First-principles data

interstitial B at the (112)[1-10] symmetric tilt grain boundary in C11b WSi2, most stable interstitial site, one solute atom per 0.82 nm²; r2SCAN (remark: not checked against measurements); energy change on segregation from an interstitial site in bulk WSi$_2$ (negative if energetically favourable) -2.26 eV